Calculated properties

Task: estimate the HSE06 on r²SCAN geometries result for a Zn atom (neighbours O at 1.93, 1.95 and 1.99 Å; nearest metal Zn at 2.89 Å; 1.93 Å from the defect) at an O vacancy (charge +1; the missing O was bonded to 4 Zn; nearest metals Zn at 1.8 Å, Zn at 1.9 Å, Zn at 2.0 Å, Zn at 2.3 Å and Ga at 3.5 Å) in In-Ga-Zn oxide (amorphous, 1:1:4 metal atomic ratio) (remark: a learned potential made the glass; this form is never the stable one in HSE06).
Answer: net s spin on the atom (in its PAW sphere) 0.023 electrons, net p spin on the atom (in its PAW sphere) 0.036 electrons and net d spin on the atom (in its PAW sphere) 0.008 electrons

Task: estimate the r²SCAN+rVV10 result for the reaction MoO2Cl2 → MoO2Cl2* (between the inhibitors) at a full inhibitor layer of ethanethiol (bound by EtSH → C2H5S* + ½ H2; 5.9 per nm²) on pristine Mo(110) (1.54 nm² cell) (remark: not checked against measurements; the inhibitors move aside, over an unknown barrier; the top may be a constrained point on the way into the layer).
Answer: transition-state energy (relative to the separated reactants) -0.48 eV

Q: What does ωB97X-D3(BJ) give for the gas-phase reaction Ru(chd)(CO)2 + Si(OH)(CH3)(OSiH3)2 → RuH(OSi(CH3)(OSiH3)2)(chd)(CO)2 (second reactant: a molecular model of a silanol beside a methyl; surface modeled: a low-k organosilicate; chd: 1,3-cyclohexadiene) (remark: the new group bends back onto the metal, which a surface may not allow)?
A: The H-O distance (broken bond, in the product) is 2.64 Å, the H-O Mayer bond order (broken bond, in the product) is 0.00, the Ru-H distance (new bond in the product) is 1.59 Å, the Ru-H Mayer bond order (new bond in the product) is 0.75, the Ru-O distance (new bond in the product) is 2.07 Å and the Ru-O Mayer bond order (new bond in the product) is 0.56.

Q: What does r²SCAN give for SiGe (F-43m) with Al on 3.12% of the Si sites (7.3×10²⁰ cm⁻³) (ordered alloy, periodic array of neutral dopants, at the undoped r2SCAN lattice, no spin-orbit coupling) (remark: the same calculation in HSE06 missed its lab check)?
A: The theoretical change in the band gap (undoped host with as many holes in jellium) is 0.016 eV, the optical effective mass (undoped host with as many holes in jellium) is 0.318 m_e and the unscreened plasma energy (undoped host with as many holes in jellium) is 1.78 eV.

Q: What does rev-vdW-DF2 give for the band of the rock of SiH3 bonded to O (the lower in wavenumber of 2 such; one mode per cell) at the reacting site after the step O-H* + SiH3(NSi2H6) → O-SiH3* + disilazane on hydroxylated α-Al2O3(0001), with 15.3 bridging OH per nm² (1.4 nm² cell) (remark: not checked against measurements; the product may have lower forms)?
A: The infrared intensity (per cell, field normal to the surface) is 0.0 km/mol.

Q: What does harmonic transition-state theory on RPBE//rev-vdW-DF2 give for the reaction HI* + O* → OH* + I* on Ni/Si-terminated NiSi(111)?
A: The log10 of the forward rate constant in s⁻¹ (200 °C, per site at unit coverages) is 10.4, the log10 of the forward rate constant in s⁻¹ (300 °C, per site at unit coverages) is 10.6, the log10 of the forward rate constant in s⁻¹ (400 °C, per site at unit coverages) is 10.8 and the log10 of the backward rate constant in s⁻¹ (300 °C, per site at unit coverages) is -2.0.

Q: What does r²SCAN+rVV10//rev-vdW-DF2 give for Ti(N(CH3)2)Cl2 adsorbed on Si-terminated C54-TiSi2(111) precovered with 17.6 Si per nm² (1.36 nm² cell) (remark: the same calculation in rev-vdW-DF2 missed its lab check on clean surfaces; the surface itself rearranges; the layer rearranges into a lower form than its reference; the layer has a lower arrangement that the search missed; the search may have missed a lower arrangement of the layer)?
A: The formation energy (against Ti(s), CH4(g), NH3(g), HCl(g) and H2(g)) is -2.98 eV and the change in adsorption energy from the clean surface (positive if weaker) is -0.29 eV.

Task: estimate the GGA-PBEsol result for a supported Ag_2 cluster on θ-TaN(0001) terminated by a complete NH layer at the next N positions (lowest form found, unreacted with the surface) (remark: the same calculation in r2SCAN+rVV10 missed its lab check; an idealized termination).
Answer: binding energy per atom against isolated adatoms (positive if bound) 0.81 eV, energy to detach one atom as an isolated adatom 1.62 eV, energy per atom relative to the bulk metal 1.77 eV and binding energy per atom against free atoms (positive if bound) 1.32 eV

Task: estimate the r²SCAN on HSE06 geometries result for the B_Si–Ge_Si complex in alpha-quartz SiO₂ (charge +1, spin 1, about C1 symmetry, nucleus: O with 1 B at 1.45 Å and 1 Si at 1.68 Å, 2.36 Å from the atom with the most spin) (remark: HSE06, which gave the structure, may spread the hole too far; in a test radical the isotropic part was over 25% off the all-electron value).
Answer: isotropic ¹⁷O hyperfine coupling a -29.6 MHz and axial ¹⁷O hyperfine coupling b (A∥ = a + 2b) -37.5 MHz

Task: estimate the optB88-vdW//r²SCAN+rVV10 result for tetrakis(dimethylamido)molybdenum adsorbed on a full inhibitor layer of acetic acid (bound by AcOH → C2H3O2* + ½ H2; 5.6 per nm²) on pristine (100) surface of TiN (1.78 nm² cell) (remark: not checked against measurements; its electronic state is in doubt).
Answer: molecular adsorption energy (negative if bound) -0.73 eV

Q: What does optB88-vdW//rev-vdW-DF2 give for atomic O adsorbed on Ir(211) precovered with 7.7 O per nm² (1.82 nm² cell) (remark: the same calculation in rev-vdW-DF2 missed its lab check on clean surfaces; the clean surface's cell may differ in width)?
A: The change in adsorption energy from the clean surface (positive if weaker) is 1.28 eV.

Q: What does LAK on r²SCAN geometries give for 3C-SiC (F-43m) with In on 3.7% of the Si sites (1.8×10²¹ cm⁻³) (periodic array of neutral dopants, at the undoped r2SCAN lattice, no spin-orbit coupling) (remark: not checked against measurements; its carriers are neither clearly free nor bound; the valence band edge is ill-defined)?
A: The theoretical mean energy of the majority-spin impurity band in the gap (above the valence band edge) is 0.11 eV, the theoretical bottom of the majority-spin impurity band in the gap (above the valence band edge) is -0.07 eV, the theoretical top of the majority-spin impurity band in the gap (above the valence band edge) is 0.29 eV, the filling of the majority-spin impurity band in the gap is 98 %, the share on In of the majority-spin impurity band in the gap is 13 % and the share on In's neighbors of the majority-spin impurity band in the gap is 33 %.

Task: estimate the HSE06 on r²SCAN+rVV10 geometries result for (Ca, Hf)-codoped w-AlN with Ca on 8.33% and Hf on 8.33% of cation sites ((0001) film at -3% biaxial strain, one quasi-random Al40Ca4Hf4N48 cell) (remark: this method missed its lab check).
Answer: theoretical band gap (counting any defect levels) 3.62 eV

Q: What does r²SCAN-D4//ωB97X-D3(BJ) give for the gas-phase dissociative ionization e⁻ + Ga(C5Me5) → Ga + C5Me5⁺ + 2 e⁻ (remark: not checked against measurements)?
A: The thermochemical threshold energy at 0 K is 9.88 eV.

Task: estimate the CCSD(T)//ωB97X-D3(BJ) result for the dissociation of an isolated GeF₂(NH₂)₂ molecule into GeF(NH₂)₂ and F⁻ upon capture of a free electron (remark: not checked against measurements).
Answer: thermochemical threshold energy at 0 K 2.35 eV

Task: estimate the transition-state theory on optB88-vdW//r²SCAN+rVV10 (no better than guessing on published processes) result for the initial uptake of MoO2Cl2 after the inhibitor aniline (100 Pa; a layer with a one-molecule gap in each cell wherever it stays) on bare Mo(110) versus 4H-SiC(0001), with one OH on each top Si atom (precursor at 10 Pa) (remark: r2SCAN+rVV10 missed its lab check on sticking probabilities; first steps on ideal surfaces, not a film's selectivity; this approach missed its lab check on selectivity; uptake on Mo(110) may be too high; uptake on hydroxylated SiC is rough).
Answer: log10 of the uptake rate on Mo(110) over that on hydroxylated SiC (250 °C) 8.5, log10 of the uptake rate on Mo(110) over that on hydroxylated SiC (400 °C) 7.9 and log10 of the uptake rate on Mo(110) over that on hydroxylated SiC (550 °C) 7.5

Q: What does r²SCAN with half a core hole give for an O atom (neighbours Zn at 1.97 Å (which has 4 O), In at 2.07 Å (6 O), In at 2.14 Å (5 O)) in low-density a-InGaZnO₄ (ρ = 5.24 g/cm³) (defect-free, quenched sample 3, 1 eV broadening, energy scale calibrated to ZnO's measured peak) (remark: not checked against measurements; a learned potential made the glass)?
A: The peak cross-section of the O K-edge absorption (1st of 3 peaks) is 0.86 Mb, the peak cross-section of the O K-edge absorption (2nd of 3 peaks) is 1.00 Mb and the peak cross-section of the O K-edge absorption (3rd of 3 peaks) is 0.57 Mb.

Q: What does DD-r²SCAN give for Mo_In in bixbyite In₂O₃ (on the In site with 6 O neighbours at a mean 2.19 Å, net spin 0 μB at charge +3 and 1 μB at charge +2) (remark: the host also self-traps holes; such values missed their lab check)?
A: The vertical emission energy if radiative (hole capture at charge +2) is 1.00 eV and the vertical photoionization energy (hole release from charge +3) is 2.88 eV.

Task: estimate the LAK on r²SCAN geometries result for an O atom (bonded to 3 Ga; 3.83 Å from the defect) at an O vacancy (charge +2; the missing O was bonded to 2 Ga and 1 Zn; nearest metals Ga at 2.0 Å, Zn at 2.4 Å, Ga at 2.9 Å, Ga at 3.0 Å and Ga at 3.1 Å) in amorphous Ga-Zn oxide (Ga:Zn = 5:1) (remark: such values missed their lab check; a learned potential made the glass; includes a lasting rearrangement of the glass).
Answer: quadrupole coupling C_Q of ¹⁷O 5.49 MHz

Task: estimate the r²SCAN+rVV10 result for P42/nmc-phase Hf₀.₅Zr₀.₅O₂ whose cation sites are 6.25% Cd and whose O sites are 3.12% vacant, the vacancies compensating the dopant (stress-free, one quasi-random Hf15Zr15Cd2O62 cell) (remark: not checked against measurements; the tetragonal cell is distorted, and is tetragonal only on average).
Answer: mean optical permittivity 4.86

Task: estimate the PBEsol on r²SCAN geometries result for Fe on Zn's site at the coherent twin boundary on (111) in ZnSe in F-43m (a rotation twin, charge +1) (remark: not checked against measurements).
Answer: segregation energy (on the site nearest the fault plane, negative if bound, from the side of the polar fault on which the guest's energy is lower) -0.008 eV

Task: estimate the ωB97X-D3(BJ) result for gaseous RhI(CO)3⁻ (doublet, anion of: tricarbonyliodorhodium).
Answer: largest C-Rh-I angle 146 degrees

Q: What does CCSD(T)//PBE0-D3(BJ) give for the gas-phase reaction HfCpBr3 → HfCpBr2 + Br (remark: not checked against measurements)?
A: The bond dissociation enthalpy at 298 K is 421.5 kJ/mol.

Q: What does r²SCAN with half a core hole give for an O atom (neighbours Ga at 1.85 Å (which has 4 O), Ga at 1.89 Å (4 O), Ga at 2.05 Å (5 O); 3.57 Å from the defect) at an O vacancy (charge 0; the missing O was bonded to 2 Ga; nearest metals Ga at 1.3 Å, Ga at 1.6 Å, Ga at 3.0 Å, Ga at 3.5 Å and Ga at 3.7 Å) in Ga₂O₃ in the amorphous phase (1 eV broadening, energy scale calibrated to ZnO's measured peak) (remark: such values missed their lab check; a learned potential made the glass; includes a lasting rearrangement of the glass)?
A: The onset of the O K-edge absorption (where the cross-section reaches 0.25 Mb) is 532.73 eV, the centroid of the O K-edge absorption (over 528 to 548 eV) is 539.12 eV, the peak energy of the O K-edge absorption (1st of 5 peaks) is 534.8 eV, the peak energy of the O K-edge absorption (2nd of 5 peaks) is 536.5 eV, the peak energy of the O K-edge absorption (3rd of 5 peaks) is 538.3 eV and the peak energy of the O K-edge absorption (4th of 5 peaks) is 539.6 eV.

Q: What does r²SCAN+rVV10//rev-vdW-DF2 give for PF₃* on Al/Rh-terminated RhAl(110) (remark: the same calculation in rev-vdW-DF2 missed its lab check)?
A: The adsorption energy (negative if bound) is -2.14 eV and the formation energy (against HF(g), PH3(g) and H2(g)) is -3.54 eV.

Q: What does ωB97M-V/SMD//B3LYP-D4 give for the second transition state in the aqueous cleavage of the Si-N bond of Si(OH)3-NHSi(OH)3 (a cluster model of silicon nitride) by HF with H3O⁺ (3 further explicit waters, etchant at 1 mol/L, its parts already together, associative path; at this point: Si-N breaks)?
A: The Si-N Wiberg bond order (bond to the leaving group) is 0.22, the intrinsic atomic orbital charge on the central Si is 1.94 e and the intrinsic atomic orbital charge on the leaving N is -1.01 e.

Q: What does B3LYP-D4/C-PCM give for the first intermediate in the aqueous cleavage of the Si-O bond of Si(OH)3-OB(OH)3⁻ (a cluster model of borosilicate glass) by F⁻ (3 further explicit waters, etchant at 1 mol/L, associative path; at this point: adduct) (remark: continuum solvation is poor at so high a charge)?
A: The Si-O distance (bond to the leaving group) is 1.630 Å, the Si-F distance (new bond) is 1.884 Å and the angle between the new bond and the bond to the leaving group is 90 degrees.

Task: estimate the DLPNO-CCSD(T)/CBS//B3LYP-D4 plus ωB97M-V/SMD solvation result for the Si–O bond-breaking step in the wet etching of SiO₂ (modeled by the Si(OH)₃-OSiH₃ cluster) by aqueous HF with HCl (3 further explicit waters, etchant at 1 mol/L, its parts already together, associative path) (remark: this method missed its lab check; in ωB97M-V/SMD it lies below a neighboring minimum, so is no barrier from that side).
Answer: Gibbs energy of the third transition state relative to the separated reactants (Si-O breaks, 25 °C) 31.2 kJ/mol

Q: What does ωB97M-V//ωB97X-D3(BJ) give for gaseous SiH(OtBu) (name: (tert-butoxo)hydridosilicon) (remark: not checked against measurements)?
A: The adiabatic ionization energy is 8.05 eV.

Q: What does r²SCAN+rVV10//rev-vdW-DF2 give for the (112) surface of MoSi2 in I4/mmm (outer planes as cut: Si/Mo/Si/Si at depths of 0.0/0.6/1.3/2.0 Å, axes: 3.2 × 3.2 × 7.9 Å) (remark: not checked against measurements)?
A: The surface energy is 2.82 J/m².

Q: What does DD-r²SCAN give for Pt on Si's site next to Sn on Si's site in diamond cubic Si in Fd-3m (net spin 0 μB at charge 0 and 1 μB at charge -1) (remark: the spin is unsure; such values missed their lab check)?
A: The emission width at 0 K (hole capture at charge -1) is 0.11 eV.

Task: estimate the r²SCAN-D4/SMD//B3LYP-D4 result for the aqueous reaction between the F⁻ anion and Si(CH₂SiH₃)F₂-CH₂SiH₃ (a cluster analogue of SiC or SiCO) that breaks the Si–C linkage (3 further explicit waters, etchant at 1 mol/L, associative path) (remark: this method missed its lab check; the change with temperature is unreliable; B3LYP-D4 and ωB97M-V disagree, so the saddle may be misplaced).
Answer: log10 of the Eyring rate per bond in s⁻¹ (80 °C, 1 mol/L of etchant) -10.6